First-principles data

When CaFeTi2O6 (P42/nmc) is calculated with r2SCAN+U, the VBM offset between the two spin channels is 0.40 eV and the spin splitting between the conduction band edges is 0.07 eV.
When trigonal UNa2Rb3F9 (P-3m1) is calculated with r2SCAN+U, the VBM offset between the two spin channels is 1.80 eV and the spin splitting between the conduction band edges is 0.60 eV.
When monoclinic MnSrLiCl6 (C2) is calculated with r2SCAN+U+rVV10, the VBM offset between the two spin channels is 0.52 eV and the spin splitting between the conduction band edges is 2.73 eV.
We ran r2SCAN+rVV10 on orthorhombic Pa2K2S5 (Cmce) and found that its VBM offset between the two spin channels is 1.69 eV and its spin splitting between the conduction band edges is 0.06 eV.
We ran r2SCAN+U on monoclinic TiMnLi4O6 (C2) and found that its VBM offset between the two spin channels is 0.15 eV and its spin splitting between the conduction band edges is 0.52 eV.
When Yb(SeO3)F (P21/c) is calculated with r²SCAN, the VBM offset between the two spin channels is 0.12 eV and the spin splitting between the conduction band edges is 4.17 eV.
We ran r2SCAN+U on monoclinic PuRb3Br6 (P21/c) and found that its VBM offset between the two spin channels is 1.16 eV and its spin splitting between the conduction band edges is 1.71 eV.
When monoclinic UCa2Rb3O6 (C2/m) is calculated with r2SCAN+U, the VBM offset between the two spin channels is 1.38 eV and the spin splitting between the conduction band edges is 0.14 eV.
We ran r2SCAN+U+rVV10 on CsCaTiBr6 (C2) and found that its VBM offset between the two spin channels is 1.18 eV and its spin splitting between the conduction band edges is 0.68 eV.
When FrPu2Cl6 (C2/m) is calculated with r2SCAN+U, the VBM offset between the two spin channels is 4.34 eV and the spin splitting between the conduction band edges is 1.52 eV.
When trigonal VCrCsCl6 (P312) is calculated with r2SCAN+U+rVV10, the VBM offset between the two spin channels is 2.32 eV and the spin splitting between the conduction band edges is 1.37 eV.
When monoclinic CrSrF6 (C2/m) is calculated with r2SCAN+U, the VBM offset between the two spin channels is 1.20 eV and the spin splitting between the conduction band edges is 1.52 eV.